Simulation summary

Crystal  System  Method  Remark  Result
a 2-atom Nb cluster on TiN(111), with a full layer of O in the places of the next N  lowest flat-lying form  r2SCAN+rVV10  an idealized termination  shortest Nb-Nb internuclear distance in the cluster 2.36 angstrom; shortest distance to a surface O atom 1.95 angstrom; net atomic charge summed over the cluster, Bader method 2.10 e; ms of the cluster (Hirshfeld, net) 0.7 μB; cluster–support adhesion energy, E_adh (gas-phase cluster fixed in the adsorbed geometry as reference, positive for binding) 5.34 eV
6-atom Nb cluster on the bare TiC(100) surface  energetically preferred flat adsorption geometry  r2SCAN+rVV10  -  shortest Nb-Nb internuclear distance in the cluster 2.38 angstrom; shortest distance to a surface C atom 2.03 angstrom; net atomic charge summed over the cluster, Bader method 1.79 e; ms of the cluster (Hirshfeld, net) 0.8 μB; cluster–support adhesion energy, E_adh (gas-phase cluster fixed in the adsorbed geometry as reference, positive for binding) 17.77 eV
Nb_5 cluster on a 1T-HfS2 monolayer  most stable three-dimensional or standing geometry  r2SCAN+rVV10  -  shortest Nb-Nb internuclear distance in the cluster 2.46 angstrom; shortest distance to a surface S atom 2.24 angstrom; net atomic charge summed over the cluster, Bader method 3.19 e; ms of the cluster (Hirshfeld, net) 0.7 μB; cluster–support adhesion energy, E_adh (gas-phase cluster fixed in the adsorbed geometry as reference, positive for binding) 10.95 eV
a 2-atom Nb cluster on monolayer WS2  lowest heaped or upright form  r2SCAN+rVV10  -  shortest Nb-Nb internuclear distance in the cluster 2.04 angstrom; shortest distance to a surface S atom 2.55 angstrom; net atomic charge summed over the cluster, Bader method 0.61 e; ms of the cluster (Hirshfeld, net) 2.1 μB; cluster–support adhesion energy, E_adh (gas-phase cluster fixed in the adsorbed geometry as reference, positive for binding) 1.51 eV
2-atom Nb cluster on hydroxylated monoclinic HfO2(-111), with 2.3 terminal OH and 2.3 bridging OH per nm²  most stable three-dimensional or standing geometry  r2SCAN+rVV10  the heaped form may be barely stable, or a saddle  shortest Nb-Nb internuclear distance in the cluster 2.11 angstrom; shortest distance to a surface O atom 2.24 angstrom; net atomic charge summed over the cluster, Bader method 0.38 e; ms of the cluster (Hirshfeld, net) 2.1 μB; cluster–support adhesion energy, E_adh (gas-phase cluster fixed in the adsorbed geometry as reference, positive for binding) 1.90 eV